Calculated properties

crystal  symmetry  functional  result
Sr2CaMoO6  Pmmn  r2SCAN meta-GGA  electron mass (along b) 0.98 m_e; electron mass (along a) 1.4 m_e; electron mass (along c) 2.0 m_e
Fe2Mo3O8  Cmc2_1  r2SCAN+U  electron mass (along b) 7.5 m_e; electron mass (along a) 13 m_e; electron mass (along c) 21 m_e
CBTSe (BaCu2SnSe4)  I222  r2SCAN+rVV10  electron mass (along c) 0.38 m_e; electron mass (along a) 0.40 m_e; electron mass (along b) 0.59 m_e
CaYPS  R3m  r2SCAN meta-GGA  electron mass (in the ab plane) 0.33 m_e; electron mass (along c) 0.34 m_e
Ba3TaAs3O  Pnma  r2SCAN+rVV10  electron mass (along a) 0.68 m_e; electron mass (along b) 0.78 m_e; electron mass (along c) 1.6 m_e
vanadium oxytrifluoride (VOF3)  Cm  r2SCAN+rVV10  electron mass (at 5° from [101]) 27 m_e
NaTiF5  C2/c  r2SCAN meta-GGA  electron mass (along c) 2.0 m_e
C17H14O6S  P-1  r2SCAN+rVV10  electron mass (along a) 1.7 m_e; electron mass (at 4° from b) 9.2 m_e